Computed values

Formula & Space group & System & Theory & Result \\
\hline
Ag$_2$SnSiTe$_4$ & C2, #5 & - & GGA-PBEsol & mean atomic volume 32.7 Å3/atom \\
C52H32N6 & P-1 & at 1 GPa & DD-RSH-CAM & theoretical lowest direct bandgap 3.620 eV \\